compound & space group & system & theory & remark & result \\
\hline
tetragonal Al3Hf & No. 139 & free-standing (001) slab, 1.11 nm thick,, D022 structure, 5 atomic layers, both faces Al-terminated, 300 K, current along [110] & PBEsol + non-self-consistent spin-orbit coupling on rescaled r²SCAN geometries & not checked against measurements & width-normalized ballistic conductance 6.50 G₀/nm; area-normalized ballistic conductance 0.456 ×10¹⁵ S/m²; ballistic conductance per unit area normalised by its bulk value 0.999; σ/σ_bulk (same constant τ) 0.674 \\
alpha-quartz SiO2 & P3221 & C on Si's site next to Zr on Si's site, charge -1, spin 1/2, about C1 symmetry, nucleus: Zr with 5 O at 1.94 to 2.13 Å, part of the defect, 3.04 Å from the atom with the most spin & PBEsol on HSE06 geometries & a lower, rearranged state exists & quadrupolar coupling constant of ⁹¹Zr -52.4 MHz; net spin within the atom's Voronoi cell 0.043 electrons \\
hydroxylated (-111) surface of monoclinic ZrO2 with 4.5 bridging OH groups per nm² & - & C atom (in C7H10NZr; bonded to 2 H, N and Zr) of the adsorbed product of the step O-Zr(C5H5)(NMe2)2* → O-Zr(C5H5)(NMeCH2)* + HNMe2 (earlier: ZrCp(NMe2)3 binds at O-H and loses NMe2 as HNMe2), coverage 0.75 per nm² & PBEsol ΔSCF on r²SCAN+rVV10 geometries & its lab check passed, but had no case like this; the product may have lower forms & C 1s binding energy (referenced to the vacuum level of the adsorbate-free surface, calibrated to one measured line) 288.15 eV \\
Nb-site Sn in amorphous Ni60Nb40 & - & mean over sites & RPBE on r²SCAN geometries & not checked against measurements; a learned potential made the glass; only 2 sites gave a value; sites were chosen for an easy hop of the host's atom & energy barrier for hopping into an adjacent Nb vacancy 0.41 eV \\
beta-Ga2O3 & C2/m & Zn on Ga's site next to Zr on Ga's site, charge +1, spin 1/2, on the Ga site with 4 O at a mean 1.84 Å and the Ga site with 6 O at a mean 2.00 Å, about C1 symmetry, nucleus: Ga with 6 O at 1.92 to 2.06 Å, 2.02 Å from the atom with the most spin & HSE06 & the isotropic part lacks core polarization & Fermi contact term for ⁶⁹Ga -48.3 MHz; ⁶⁹Ga anisotropic hyperfine parameter b (A∥ = a + 2b) -0.15 MHz \\
tin silicate model compound SiF3-OSn(OH)3 undergoing Si–O cleavage by HF in aqueous medium & - & 3 further explicit waters, etchant at 1 mol/L, associative path & LC-ωPBE-D3(BJ)/SMD//B3LYP-D4 & this method missed its lab check; includes the metal's uptake of water; the metal may hold too few waters; forms with a further bridge, which can be much lower, were left out & Gibbs free energy of the reactant complex relative to the separated reactants at 25 °C -40.8 kJ/mol; ΔG‡(TS1) vs. separated reactants (Si–F formation + H transfer, 25 °C) -20.8 kJ/mol; ΔG(INT1, adduct) at 25 °C relative to separated reactants -43.1 kJ/mol; ΔG(TS2, 2 H transfers) vs. separated reactants at 25 °C -24.7 kJ/mol; second-intermediate free energy referenced to the free reactants (adduct, 25 °C) -36.0 kJ/mol; TS3 free energy referenced to the free reactants (Si-O bond making, 25 °C) -25.4 kJ/mol \\
4H-silicon carbide & - & complex of F incorporated on the C sublattice and vanadium incorporated on the Si sublattice, 4H polytype, charge +2, spin 1, on the hexagonal site of C and the quasi-cubic site of Si, about C1 symmetry, nucleus: C with 3 Si at 1.85 to 1.86 Å and 1 V at 1.99 Å, 1.99 Å from the atom with the most spin & PBEsol on HSE06 geometries & - & isotropic HFCC for ¹³C -12.4 MHz; anisotropic ¹³C HFC A_aniso (A∥ = A_iso + 2A_aniso) 0.31 MHz; net spin within the atom's Voronoi cell -0.005 electrons \\
reactant complex of the gas-phase abstraction MoH2(EtCp)2 + NH2 → MoH(EtCp)2 + NH3 & - & doublet & PW6B95-D3(BJ)//ωB97X-D3(BJ) & not checked against measurements & enthalpy relative to the separated reactants at 298 K -14.4 kJ/mol \\
polar orthorhombic hafnia & No. 29 & Ti(Hf)–Zr(Hf) center, charge -1, spin 1/2, about C1 symmetry & DD-PBE0 on HSE06 geometries & the electron may be partly the host's own & N↑ − N↓ summed over all Hf atoms 0.01 electrons; N↑ − N↓ summed over all O atoms 0.08 electrons; N↑ − N↓ summed over all Ti atoms 0.91 electrons; N↑ − N↓ summed over all Zr atoms 0.01 electrons \\
monoclinic IGZO & No. 10 & W(In)–F(i) center, Ga and Zn ordered in rows, charge +1, spin 1/2, on the In site with 6 O at a mean 2.19 Å, about Cs symmetry, nucleus: O with 1 Zn at 2.05 Å, 1 W at 2.08 Å and 2 In at 2.13 to 2.19 Å, 2.08 Å from the atom with the most spin, mean of 2 alike & PBEsol on HSE06 geometries & sensitive to the k-mesh & ¹⁷O hyperfine coupling (Axx + Ayy + Azz)/3 -7.21 MHz; axial component of the ¹⁷O hyperfine tensor, (A∥ − A_iso)/2 -2.99 MHz; eQV_zz/h at the ¹⁷O nucleus -0.55 MHz; net spin within the atom's Voronoi cell 0.038 electrons \\
amorphous oxide with a metal composition of In:Ga:Zn = 2:1:3 & - & O atom (bonded to 2 In and 2 Zn; 3.59 Å from the defect) at interstitial H (charge +1; as a hydroxyl; nearest metals Zn at 2.4 Å, Ga at 2.4 Å, In at 2.4 Å, Zn at 2.6 Å and In at 2.7 Å) & LAK on r²SCAN geometries & such values missed their lab check; a learned potential made the glass; includes a lasting rearrangement of the glass & C_Q(¹⁷O) 5.82 MHz \\
Si vacancy near the interface in a HfO2/SiO2/Si(110) stack & - & 4.4 Å into the Si from interface 4, the lower (110) face of Si against SiO2, at a site bonded to 4 Si & HSE06 & one site in one model; a nearby site is lower; a lower state of another sort isn't counted; a broken-symmetry spin state; this method missed its lab check & vertical (Franck–Condon) transition level from charge state 0 to -1, above EV of Si 0.96 eV; reorganization energy in the final charge state, q = 0 → -1 0.26 eV; vertical (Franck–Condon) transition level from charge state -1 to 0, above EV of Si 0.44 eV; reorganization energy in the final charge state, q = -1 → 0 0.27 eV; mass-weighted structural difference between the equilibrium geometries in charge states 0 and -1 2.6 amu^½ Å \\
[Hf(C2O4)2(OH)2(H2O)]²⁻ dissolved in water & - & pentagonal bipyramidal, singlet, ligand bound by 4 carboxyl O; ligand, in any protonation state: oxalate & ωB97M-V/SMD//B3LYP-D4 with no outer waters & - & IAO charge on Hf 1.68 e; mean intrinsic atomic orbital charge per oxalate ligand -1.42 e; average IAO charge per hydroxide ligand -0.51 e; aqua ligand charge (IAO) 0.18 e; max q_IAO(H) 0.436 e \\
cubic SrTiO3 (Pm-3m) with F on 4.17% of the O sites (2.1×10²¹ cm⁻³) & - & periodic array of neutral dopants, at the undoped r2SCAN lattice, no spin-orbit coupling & TASK on r²SCAN geometries & the same calculation in HSE06 missed its lab check; forms that distort the whole host were lower & calculated band gap change of the undoped host at the same electron concentration in a jellium background 0.203 eV; optical effective mass of the undoped host with the same number of electrons added in a jellium background 0.807 mₑ; unscreened ħω_p (undoped host, same electron count, jellium background) 1.89 eV \\
MgO & Fm-3m & Al on Mg's site next to interstitial H, charge 0, Cs symmetry, local vibrational mode: the highest of 4 & PBEsol at r²SCAN's lattice & - & ω_harm (78-site cell, 1 k-point) 1789 cm-1 \\
hexagonal titanium diboride & No. 191 & vacancy-mediated Zn diffusion, on Ti's site, paired with a vacancy of Ti & PBEsol on r²SCAN geometries & not checked against measurements; an upper bound; activation energies built on it missed their lab check & in-plane migration barrier, (001) plane 5.24 eV; Em (3D), upper bound 8.84 eV; energy of the highest solute–vacancy exchange transition state above the lowest-energy solute–vacancy pair 0.66 eV \\
fluorinated hexagonal La2O3(0001), with 15.0 F per nm² & - & band of the antisymmetric La-F stretch of F bonded to three La (mixed with the antisymmetric La-F stretch of F bonded to four La; La-F stretch of F bonded to three La; 4 modes per cell), 1.2 nm² cell & rev-vdW-DF2 & not checked against measurements; one of several forms of this termination; less sure, as it couples to atoms that were held & surface-normal component of the infrared intensity per cell 2.0 km/mol \\
hexagonal pentatitanium trisilicide & No. 193 & chlorine trapped by the silicon vacancy, Cl next to 9 Ti and 2 Si & r²SCAN & rough, from a coarse k-mesh & relaxation volume -1.7 Å^3 \\
Al(CH3CH(CH2)CH3)Cp adsorbed on Al-terminated NiAl(100) & - & - & rev-vdW-DF2 & this method missed its lab check; an adsorbate's ring lies on the surface, and has nearly left its metal; some starts fell apart, so it may be short-lived & ΔEf (vs. Al(s), CH4(g), H2(g)) 5.99 eV \\
MoP & P-6m2 & WC-type structure, in shear on (0001) along [2-1-10], other stresses relaxed & r²SCAN & past the first instability in r2SCAN & smallest molybdenum–phosphorus separation at maximum stress between atoms that were neighbours at zero strain 2.3 Å; longest Mo-P distance at maximum stress among pairs that are neighbours in the undeformed lattice 2.86 Å \\
amorphous Ga-Zn mixed oxide with a molar Ga-to-Zn ratio of 1:1 & - & H atom (of a hydroxyl; nearest O at 0.973 and 2.10 Å; its O has Ga at 1.86 Å (which has 4 O), Zn at 1.95 Å (4 O)) at interstitial H (charge +1; as a hydroxyl; nearest metals Ga at 2.4 Å, Zn at 2.6 Å, Zn at 2.9 Å, Ga at 3.2 Å and Zn at 3.2 Å) & LAK on r²SCAN geometries & such values missed their lab check, which had only other elements; a learned potential made the glass; includes a lasting rearrangement of the glass & C_Q(²H) 0.271 MHz; η (EFG) 0.09 \\
(Mg, Zr)-codoped w-Al0.75Sc0.25N with Mg on 4.17% and Zr on 4.17% of cation sites & - & stress-free, one quasi-random Al32Sc12Zr2Mg2N48 cell, uniform polarization reversal through the layered hexagonal structure & r²SCAN+rVV10 & - & average anion displacement relative to the cations 1.060 Å; effective charge of an anion over its travel -3.01 e \\
O_i near Al2O3/As-terminated In0.5Ga0.5As(001) & - & 0.2 Å into the In0.5Ga0.5As from interface 1, the upper As-terminated (001) face of In0.5Ga0.5As against Al2O3, bonded to 1 Al + 1 As at charge +2, bonded to 1 Al + 1 As at charge 0 & r²SCAN & one site in one model; one charge is only metastable; includes a wider rearrangement of the stack; the same calculation in HSE06 missed its lab check & thermodynamic charge transition level ε(+2/+1) referenced to the In0.5Ga0.5As valence band maximum -0.27 eV; thermodynamic charge transition level ε(+2/0) referenced to the In0.5Ga0.5As valence band maximum -0.31 eV; thermodynamic charge transition level ε(+1/0) referenced to the In0.5Ga0.5As valence band maximum -0.35 eV \\
vapor-phase oxidative addition (OA) step RuCl4 + CH3CH2I → Ru(C2H5)Cl4I & - & - & r²SCAN-D4//ωB97X-D3(BJ) (ωB97X-V for some structures) & the same calculation in ωB97M-V missed its lab check on transition metals' reaction enthalpies; a ground state's spin is unsure; spin-contaminated; a species has a lower, rearranged form; a species is a high-lying triplet, not what would really form & 298 K reaction enthalpy 17.9 kJ/mol \\
bare Ta(110) & - & reaction SiH4 → SiH3* + H* (dissociative adsorption), 1.23 nm² cell & RPBE//r²SCAN+rVV10 & not checked against measurements & energy of reaction from isolated reactants to product, at the best site identified -2.26 eV \\
(2×1)-reconstructed Si(100) surface with one Si–NH2 and one Si–H per dimer, all Si–NH2 on the same side of the row & - & surface Si atom (bonded to H and 2 Si, and to C of the adsorbate; 1.6 Å below the adsorbate-free surface's top heavy atom) beside reacted HCOOH (inserted into a surface Si-Si bond), coverage 0.85 per nm² & r²SCAN on r²SCAN+rVV10 geometries & other products may be lower & Bader effective charge of silicon in the ground state 1.12 e; Si Bader charge (core-hole state, incl. hole charge) -0.06 e \\
cyclo[CCHCH2CHCHCHCHCH](ads) → cyclo[CCCH2CHCHCHCHCH](ads) + H(ads) over Al/Cu-terminated θ-CuAl2(101) & - & - & harmonic transition-state theory on r²SCAN+rVV10//rev-vdW-DF2 & the same calculation in rev-vdW-DF2 missed its lab check on barriers & log10 of the forward rate constant in s⁻¹ at 200 °C 1.9; log10 of the forward rate constant in s⁻¹ at 300 °C 3.9; log10 of the forward rate constant in s⁻¹ at 400 °C 5.3; log10 of the reverse rate constant in s⁻¹ at 300 °C, per site at unit coverages 3.4 \\
amorphous In-Ga-Zn oxide (In:Ga:Zn = 1:4:1) & - & O atom (bonded to 3 In and 1 Ga; 3.61 Å from the defect) at interstitial H (charge -1; as a hydroxyl; nearest metals Ga at 2.2 Å, Ga at 2.7 Å, Ga at 2.7 Å, Ga at 2.8 Å and In at 3.0 Å) & r²SCAN & such values missed their lab check; a learned potential made the glass; metals trap two of the electrons, and in HSE06 such forms are almost never as stable as charge +1; includes a lasting rearrangement of the glass & C_Q(¹⁷O) 2.74 MHz; η (EFG) 0.57 \\
ordered Hf0.5Zr0.5O2 & No. 7 & C(O)–La(Zr) center, polar orthorhombic phase, Hf and Zr in alternate (001) planes, charge -1, on the O site with 2 Hf at 2.13 to 2.25 Å and 2 Zr at 2.13 to 2.26 Å & r²SCAN & such values missed their lab check, which had only other elements & initial-state chemical shift of the hafnium 4f binding energy for one atom 2.6 Å from the centre of the defect, referenced to the perfect lattice -0.84 eV; initial-state chemical shift of the zirconium 3d binding energy for one atom 2.6 Å from the centre of the defect, referenced to the perfect lattice -0.93 eV; initial-state chemical shift of the hafnium 4f binding energy for one atom 2.8 Å from the centre of the defect, referenced to the perfect lattice -0.34 eV; initial-state chemical shift of the hafnium 4f binding energy for one atom 4.9 Å from the centre of the defect, referenced to the perfect lattice 0.39 eV \\
Hf(NH3)CpCl3 adsorbed on Hf/N-terminated HfN(100) & - & - & optB88-vdW//rev-vdW-DF2 & the same calculation in rev-vdW-DF2 missed its lab check; an adsorbate's ring lies on the surface, and has nearly left its metal & E_f [Hf(s)/CH4(g)/HCl(g)/NH3(g)/H2(g) references] -4.57 eV \\
the aqueous cleavage of the Si-As bond of SiH2(OH)-AsH2 (a cluster model of arsenic-doped silicon) by acid hydrolysis with H3O⁺ & - & 3 further explicit waters, etchant at 1 mol/L, associative path & ωB97M-V/SMD//B3LYP-D4 & this method missed its lab check; the vibrations don't confirm a saddle; probably too high, as the hydronium must stay beside the bond & G(TS3, Si-As breaking + H transfer) − G(separated reactants) at 25 °C 45.0 kJ/mol \\
Zr-segregated Ru(0001)/TaN(0001) coincidence interface, with TaN in the WC prototype and Ta-terminated & - & one solute atom per 1.01 nm², matched at 16:13 surface cells, rotated by 13.9°, TaN strained by 2.2% and 2.2% & r²SCAN & not checked against measurements; an idealized interface, with no sites tried inside the TaN; the host has moments that may be an artifact; the conductor would break within itself first & surface segregation energy E_seg^surf relative to substitution in bulk Ru, solute on the Ru fracture surface (negative if bound) -1.59 eV \\